Simulation summary

We ran DD-RSH-CAM on a zinc interstitial (Zn_i) in α-germanium(II) selenide (space group Pnma, orthorhombic) (remark: a further charge may be stable; a lower state may be missing; this method missed its lab check) and found that its highest stable charge q is 2 e and its lowest stable charge state is 0.00 e.
We ran hybrid DFT (HSE06) on interstitial Au in monoclinic HfO2 (space group P21/c) (remark: a further charge may be stable; a lower state may be missing; the carriers may be the host's own; this method missed its lab check) and found that its highest stable charge q is 3 e and its lowest stable charge state is -1 e.
When (OH)_Te in free-standing monolayer 2H-MoTe2 is calculated with hybrid DFT (HSE06), the highest accessible stable charge state q is 1 e and the most negative stable charge state is -1 e.
We ran r2SCAN with HSE06 band edges on interstitial Al in Zn2SnO4 (space group P4122) (remark: a lower state may be missing; the guest may have taken a host atom's site; a further charge may be stable) and found that its highest stable charge q is 3 e.
We ran hybrid DFT (HSE06) on a boron interstitial (B_i) in cubic aluminium antimonide (remark: a lower state may be missing; the guest may have taken a host atom's site; a further charge may be stable; this method missed its lab check) and found that its highest stable charge q is 1 e.
When a ruthenium interstitial (Ru_i) in monoclinic diarsenic tritelluride is calculated with DD-RSH-CAM (remark: a lower state may be missing; a further charge may be stable; this method missed its lab check), the highest stable charge q is 2 e and the lowest stable charge state is 0.00 e.
When a tantalum dopant on an indium site (Ta_In) in monoclinic InAl7N8 (space group Cm, monoclinic) (an ordered alloy) is calculated with DD-RSH-CAM, the highest stable charge q is 2 e.
When Ag on Zn's site in zinc-blende ZnSe (space group F-43m) is calculated with hybrid DFT (HSE06) (remark: a further charge may be stable), the highest stable charge q is 0.00 e and the lowest stable charge state is -1 e.
When a gold interstitial (Au_i) in alpha-aluminum(III) oxide (space group R-3c, rhombohedral) is calculated with r2SCAN with HSE06 band edges (remark: a lower state may be missing; the carriers may be the host's own; a charge may not be stable; a further charge may be stable; the guest may have taken a host atom's site), the highest stable charge q is 5 e.
When Sc on C's site in 4H-SiC (space group P63mc) (on the 2b site with 4 Si neighbours at a mean 1.88 Å) is calculated with hybrid DFT (HSE06) (remark: a lower state may be missing; a further charge may be stable; not checked against measurements), the highest stable charge q is 3 e and the lowest stable charge state is -1 e.
We ran r2SCAN with HSE06 band edges on Al on Si's site in β-Si3N4 (space group P63/m) (remark: this method missed its lab check) and found that its highest stable charge q is 0.00 e and its lowest stable charge state is -1 e.
We ran hybrid DFT (HSE06) on a silicon dopant on an oxygen site (Si_O) in cuprite red copper oxide and found that its highest stable charge q is 1 e and its lowest stable charge state is -2 e.
We ran DD-RSH-CAM on a hafnium dopant on an antimony site (Hf_Sb) in rhombohedral diantimony tritelluride (space group R-3m, rhombohedral) (remark: a further charge may be stable; this method missed its lab check) and found that its highest stable charge q is 1 e and its lowest stable charge state is 0.00 e.
When Ag on Zn's site in ZnInGaO4 (space group R3m) is calculated with r2SCAN with HSE06 band edges (remark: this method missed its lab check), the highest stable charge q is 1 e and the lowest stable charge state is -1 e.
We ran DD-RSH-CAM on a copper dopant on an indium site (Cu_In) in cubic indium monoarsenide (space group F-43m, cubic) (remark: a further charge may be stable; this method missed its lab check) and found that its highest stable charge q is 0.00 e and its lowest stable charge state is -1 e.
When an antimony dopant on a germanium site (Sb_Ge) in zinc-blende GeSi is calculated with hybrid DFT (HSE06) (remark: a further charge may be stable; this method missed its lab check), the highest stable charge q is 1 e and the lowest stable charge state is 0.00 e.